When Ge₃SiC₂ (#156) is calculated with PBEsol, the atomic volume is 16.5 A^3/atom.